First-principles data

We ran r2SCAN+rVV10 on a polar Pca2_1 ZrO₂(001) slab between the (110) faces of two tungsten electrodes shorted together (8 cation planes thick, bcc W strained to fit the film, abrupt single-domain model, polarization counted from cubic fluorite, with 1/2 N added for each outermost cation at its top interface, polarized away from the top interface, at the interface that the polarization points away from) (remark: not checked against measurements) and found that its areal density of contacts from the film's Zr to the electrode's W is 25.0 per nm², its shortest length of contacts from the film's Zr to the electrode's W is 3.00 Å and its mean length of contacts from the film's Zr to the electrode's W is 3.53 Å.